Simulation summary

When yttrium monoaluminate perovskite is calculated with LAK, the calculated direct band gap is 6.425 eV. We ran PBEsol on Na4CsH5 (space group R-3m) and found that its calculated direct band gap is 1.966 eV. When triclinic C6H4ClN3 (space group P-1, No. 2) is calculated with HSE06+D3(BJ), the calculated direct band gap is 3.661 eV. We ran HSE06 on monoclinic BaZrPbO5 (space group C2/c, No. 15) (-0.5% biaxial strain in the (100) plane) and found that its calculated direct band gap is 2.846 eV, its E_strain is 0.748 meV per atom and its mean in-plane stress σ_∥ (positive = tensile) is -1.082 GPa. We ran LDA on orthorhombic Mg2CdS2Te (space group Cmc21, No. 36) (+4.5% biaxial strain in the (001) plane, other dimensions held) and found that its calculated direct band gap is 1.713 eV. When triclinic ordered Sr5N2Se0.5S1.5 (space group P1, No. 1) (-3% biaxial strain in the (010) plane, other dimensions held) is calculated with r2SCAN, the calculated direct band gap is 1.280 eV. We ran r²SCAN+rVV10 on Sc6SeTe8 (space group P3m1) (+2% biaxial strain in the (0001) plane) and found that its calculated direct band gap is 1.279 eV. We ran DD-RSH-CAM on vacancy-ordered double perovskite dicesium tin hexaiodide and found that its calculated direct band gap is 1.770 eV.